Calculated properties

At the r2SCAN on r2SCAN+rVV10 geometries level, a surface Si atom (bonded to Br and 3 Si; 2.1 Å below the surface's top heavy atom; one of 8 alike) of Si(100)-(2×1), with one Br on each dimer atom shows an initial-state Bader charge of Si (no core hole) of 0.62 e and a net Bader charge of the core-ionized silicon atom, core-hole charge included of -0.69 e.
At the r2SCAN+rVV10//rev-vdW-DF2 level, the BHF/Rh(211) adsorption system (remark: the same calculation in rev-vdW-DF2 missed its lab check; some starts fell apart, so it may be short-lived; the slab's lower magnetic state isn't used) shows an energy of formation from BH3(g), HF(g) and H2(g) of -2.58 eV.
At the PBEsol level, polar orthorhombic (Pca21) Hf0.5Zr0.5O2 with Si on 6.25% of the cation sites ((001) film at -3% biaxial strain, one quasi-random Hf15Zr15Si2O64 cell, single domain, axis 1 the long one and 3 along the polarization as counted from fluorite) (remark: not checked against measurements; functionals disagree widely) shows a piezoelectric strain coefficient d33,f of a clamped thin film, normal to the film plane of 0.01 pm/V.
According to PBEsol + transition-state theory with r2SCAN vibrations, the Ni vacancy on Ni/Si-terminated fluorite NiSi2(110) (ideal cut) (remark: the same calculation in r2SCAN missed its lab check on pure metals' adatoms; its lowest form is Si vacancy plus Si on Ni's site; a lower path may exist; this ideal face wouldn't be stable in equilibrium) has a log₁₀(D∥ / cm² s⁻¹) of the defect at 300 °C, parallel to [-110] of -13.1.
At the r2SCAN+rVV10 on rescaled r2SCAN geometries level, a F_i center in trinickel silicide [Pm-3m] (P_HF = P_H2 = 1 bar, solid solution only, compounds not considered) (remark: not checked against measurements) shows a base-10 logarithm of the solid solubility of fluorine at 100 °C in atoms per matrix atom of -65.2, a base-10 logarithm of the solid solubility of fluorine at 400 °C in atoms per matrix atom of -38.2 and a base-10 logarithm of the solid solubility of fluorine at 800 °C in atoms per matrix atom of -25.6.
At the r2SCAN+rVV10 level, the reaction Si-Si + NH3 → Si-NH2 + H-Si of one molecule with one Si-Si bond in amorphous SiC:H with a hydrogen content of 42 at.% (simulation cell Si40C44H60) (minimum from a search over such bonds) (remark: this method missed its lab check on reaction energies; the glass is a bond-switching model) shows an energy of the product minus that of the free molecule plus the empty glass of -0.38 eV.
At the r2SCAN level, monoclinic (P21/c) Hf0.5Zr0.5O2 with Ca on 6.25% of the cation sites and compensating vacancies on 3.12% of the O sites (stress-free, one quasi-random Hf15Zr15Ca2O62 cell) (remark: not checked against measurements) shows a ΔE relative to the polar Pca2_1 phase of -40.8 meV per formula unit.
According to PBEsol, rutile TiO2 with 1 Bi for Ti and 1 interstitial H in 8 formula units (lowest arrangement found, stress-free, space group P1, the ideal rutile cell's axes a ≤ b) (remark: not checked against measurements; undoped rutile TiO2 comes out much too soft; includes local shifts around the defects) has an average polar displacement of Ti along a of 0.090 Å, an average polar shift of Ti in the b direction of 0.062 Å and a site-averaged Ti polar displacement δc of 0.005 Å.